Mo_6 adsorbed on Cl-covered α-cristobalite SiO2(101) (4.9 Cl/nm²), most stable structure that is 3D or stands on the surface
functional: r²SCAN+rVV10
min. d(Mo–Mo), intracluster: 2.19 angstrom
shortest interatomic distance to Cl in the surface: 2.57 angstrom
total Bader charge of the cluster: 0.15 e
cluster net spin magnetic moment from Hirshfeld analysis: 0.0 μ_B
adhesion energy of the cluster to the support, without cluster relaxation energy (positive = attractive): 1.64 eV

Mo_2 cluster adsorbed on Mo(110), lowest-energy structure lying parallel to the surface
functional: r²SCAN+rVV10
min. d(Mo–Mo), intracluster: 2.43 angstrom
shortest interatomic distance to Mo in the surface: 2.40 angstrom
total Bader charge of the cluster: -0.20 e
cluster net spin magnetic moment from Hirshfeld analysis: 0.0 μ_B
adhesion energy of the cluster to the support, without cluster relaxation energy (positive = attractive): 8.19 eV

Mo cluster with 4 atoms on W(110), lowest-energy structure lying parallel to the surface
functional: r²SCAN+rVV10
min. d(Mo–Mo), intracluster: 2.54 angstrom
shortest interatomic distance to W in the surface: 2.54 angstrom
total Bader charge of the cluster: -0.15 e
cluster net spin magnetic moment from Hirshfeld analysis: 0.0 μ_B
adhesion energy of the cluster to the support, without cluster relaxation energy (positive = attractive): 15.61 eV

2-atom Mo cluster on the bare AlN(10-10) surface, lowest-energy structure lying parallel to the surface
functional: r²SCAN+rVV10
min. d(Mo–Mo), intracluster: 2.16 angstrom
shortest interatomic distance to N in the surface: 2.05 angstrom
total Bader charge of the cluster: -0.02 e
cluster net spin magnetic moment from Hirshfeld analysis: 0.0 μ_B
adhesion energy of the cluster to the support, without cluster relaxation energy (positive = attractive): 4.23 eV

4-atom Mo cluster on the bare TaC(100) surface, lowest-energy structure lying parallel to the surface
functional: r²SCAN+rVV10
min. d(Mo–Mo), intracluster: 2.47 angstrom
shortest interatomic distance to C in the surface: 2.02 angstrom
total Bader charge of the cluster: 0.57 e
cluster net spin magnetic moment from Hirshfeld analysis: 0.8 μ_B
adhesion energy of the cluster to the support, without cluster relaxation energy (positive = attractive): 11.85 eV

Mo_4 cluster on monolayer MoSe2, most stable structure that is 3D or stands on the surface
functional: r²SCAN+rVV10
min. d(Mo–Mo), intracluster: 2.20 angstrom
shortest interatomic distance to Se in the surface: 2.41 angstrom
total Bader charge of the cluster: 1.22 e
cluster net spin magnetic moment from Hirshfeld analysis: 0.0 μ_B
adhesion energy of the cluster to the support, without cluster relaxation energy (positive = attractive): 4.52 eV

4-atom Mo cluster on bare β-Si3N4(0001), lowest-energy structure lying parallel to the surface
functional: r²SCAN+rVV10
remark: the surface is metastable, as it has a lower form; the flat form isn't level
min. d(Mo–Mo), intracluster: 2.14 angstrom
shortest interatomic distance to N in the surface: 2.03 angstrom
total Bader charge of the cluster: 3.36 e
cluster net spin magnetic moment from Hirshfeld analysis: 0.3 μ_B
adhesion energy of the cluster to the support, without cluster relaxation energy (positive = attractive): 15.79 eV

5-atom molybdenum cluster on oxygen-covered Ru(0001) (1/4 monolayer, hcp hollows, 2×2), most stable structure that is 3D or stands on the surface
functional: r²SCAN+rVV10
remark: the slab's magnetism may be an artefact
min. d(Mo–Mo), intracluster: 2.34 angstrom
shortest interatomic distance to O in the surface: 2.03 angstrom
total Bader charge of the cluster: 2.11 e
cluster net spin magnetic moment from Hirshfeld analysis: 0.0 μ_B
adhesion energy of the cluster to the support, without cluster relaxation energy (positive = attractive): 12.88 eV

supported Mo_4 cluster on bare m-HfO2(-111), most stable structure that is 3D or stands on the surface
functional: r²SCAN+rVV10
min. d(Mo–Mo), intracluster: 2.19 angstrom
shortest interatomic distance to O in the surface: 2.16 angstrom
total Bader charge of the cluster: 0.63 e
cluster net spin magnetic moment from Hirshfeld analysis: 1.6 μ_B
adhesion energy of the cluster to the support, without cluster relaxation energy (positive = attractive): 6.38 eV

2-atom Mo cluster on the bare InP(110) surface, lowest-energy motif found, surface reactions not excluded
functional: r²SCAN+rVV10
remark: an atom lies within the surface; it reacts with the surface, and a lower structure may well be missing
min. d(Mo–Mo), intracluster: 2.24 angstrom
shortest interatomic distance to P in the surface: 2.43 angstrom
total Bader charge of the cluster: 1.10 e
cluster net spin magnetic moment from Hirshfeld analysis: 0.0 μ_B
adhesion energy of the cluster to the support, without cluster relaxation energy (positive = attractive): 5.65 eV

Mo_5 cluster on TiN(111) with O at 100% of the next-layer N sites, most stable structure that is 3D or stands on the surface
functional: r²SCAN+rVV10
remark: an idealized termination
min. d(Mo–Mo), intracluster: 2.26 angstrom
shortest interatomic distance to O in the surface: 2.03 angstrom
total Bader charge of the cluster: 2.20 e
cluster net spin magnetic moment from Hirshfeld analysis: 1.1 μ_B
adhesion energy of the cluster to the support, without cluster relaxation energy (positive = attractive): 6.49 eV

a 3-atom Mo cluster on Si0.5Ge0.5(100)-(2×1), with one H on each dimer atom, lowest form found, including any reaction with the surface
functional: r²SCAN+rVV10
remark: an atom lies within the surface; it reacts with the surface, and a lower structure may well be missing
min. d(Mo–Mo), intracluster: 2.38 angstrom
shortest interatomic distance to H in the surface: 1.81 angstrom
cluster net spin magnetic moment from Hirshfeld analysis: 0.0 μ_B
adhesion energy of the cluster to the support, without cluster relaxation energy (positive = attractive): 7.91 eV